SiO2 on (001) silicon (model 3), Si dangling bond (backed by three Si, a model of the Pb1 centre) with added H near the interface, 1.1 Å from interface 1 on the Si side by hybrid DFT (HSE06) (remark: one site in one model; a lower structure may be missing; this method missed its lab check) -> energy of passivation with H2 molecules as the source or sink of atoms (EF midway between the Si VBM and CBM, negative if exothermic) -1.05 eV
N on O's site with added H near the interface of amorphous SiO2 on amorphous InGaZnO4 (model 2), 1.5 Å into the amorphous InGaZnO4 from interface 1 by DFT (r2SCAN) (remark: one site in one model; not checked against measurements) -> DFT reaction energy of passivation against H2 molecules, EF at mid-gap in amorphous InGaZnO4 (negative values exothermic) -2.10 eV